Calculated properties

When wz-AlN:Ga,Lu with 4.17% Ga and 4.17% Lu as percentages of all cation sites (fully relaxed, one Al44Ga2Lu2N48 SQS, lowest unconstrained polarization switching pathway found for 48 f.u.) is calculated with HSE06 on r2SCAN+rVV10 geometries (remark: not checked against measurements), the switching barrier is 84.4 meV per formula unit. We ran rev-vdW-DF2 on the reaction Al(CH3)3* → Al(CH3)2* + CH3* on Al-terminated θ-CuAl2(001) precovered with 2.2 hfac per nm² (1.83 nm² cell, hfac: hexafluoroacetylacetonate) (remark: this method missed its lab check on clean surfaces' barriers; the layer rearranges into a lower form than its reference; the surface itself rearranges; the layer has a lower arrangement that the search missed; counts from the reactant's rearranged layer; the search may have missed a lower arrangement of the layer) and found that its reverse activation barrier from the separately adsorbed products is 1.01 eV. When a Ga atom (bonded to 4 O at 1.79 to 1.91 Å) (the higher in coupling of 2 such) in amorphous indium-gallium oxide (1:5 In:Ga) (defect-free quenched configuration #4) is calculated with r2SCAN with semicore states (remark: such values missed their lab check; a learned potential made the glass), the quadrupole coupling C_Q of ⁷¹Ga is 30.2 MHz. We ran a mean-field microkinetic model on optB88-vdW//rev-vdW-DF2 (worse than guessing on published processes) on thermal ALD of MoSi2 on Mo/Si-terminated tetragonal MoSi2(110) from Mo((CH3)3CN)2(N(CH3)2)2, then Si2Cl6, then H2 (doses: 10 Pa for 2 s then 100 Pa for 10 s then 100 Pa for 10 s, with 5 s purges) (remark: this model missed its lab check; growth from the precursor alone may be false; the model has no sink for the precursor's carbon, so any that stays limits growth; some by-products' volatility is assumed; saturation is unsure, as dense layers rebuild the surface; no growth of MoSi2, with solid Si3N4 favoured; that may be false, as this functional puts deposition too far uphill; not yet steady) and found that its net Mo growth per cycle (300 °C) is 0.018 atoms/nm² and its net Si growth per cycle (300 °C) is 0.035 atoms/nm². We ran DFT (r2SCAN) on B on Si's site next to O on N's site in beta-Si3N4 in P63/m (on the N site with 3 Si neighbours at a mean 1.74 Å, net spin 1 μB at charge -1 and 0 μB at charge -2, in a metastable form at charge -1) (remark: one charge is never the lowest (negative U); the pair isn't bound at some charges; such energies were too low in their lab check) and found that its vertical photoionization energy (electron release from charge -2) is 3.15 eV and its vertical emission energy if radiative (hole capture at charge -2) is 1.84 eV. We ran RPBE on r2SCAN geometries on one impact of a neutral 15 eV Ar atom on rearranged form of amorphous SiO2 with F (incident along the normal, aimed at a point 0.1 Å from the highest atom, which is F, on a line that passes 0.10 Å from F 0.8 Å above the top and 1.02 Å from Si 0.4 Å below the top, slab at 0 K, at the moment of the greatest force on the projectile) (remark: not checked against measurements; one trajectory, not a mean; a learned potential made the glass) and found that its potential energy (relative to the slab at rest and the projectile far away) is 6.67 eV. We ran DFT (r2SCAN) on an In atom (bonded to 5 O and 1 H; to 6 O without the defect; 1.85 Å from the defect) at an O vacancy with one H 4.4 Å away (charge -1; as H on metal; the missing O was bonded to 2 In and 2 Zn; the metals nearest to the vacant site are In at 1.8 Å, In at 2.0 Å, Zn at 2.2 Å, Zn at 3.2 Å and In at 3.5 Å) in amorphous indium-zinc oxide (2:1 In:Zn) (remark: not checked against measurements; a learned potential made the glass; the structure isn't a minimum in HSE06; it may ionize in a larger cell; metals trap two of the electrons, and in HSE06 such forms are almost never as stable as charge +1; without the cell's charged background, about 0.2 eV higher per unit of positive charge; with the core hole its sign may differ) and found that its initial-state In 1s binding-energy shift (relative to its element's mean in the defect-free film) is -0.10 eV and its initial-state In 1s binding-energy shift (relative to the same atom without the defect) is 0.07 eV. We ran ωB97X-D3(BJ) on the reactant adduct in the vapor-phase protolysis step Nb(NH2)F4 + NH3 → Nb(NH2)2F3 + HF (singlet state) and found that its entropy at 298 K and 1 bar relative to the separated reactants is -133.7 J/(mol K) and its total Hirshfeld charge on the first reactant's atoms is -0.24 e.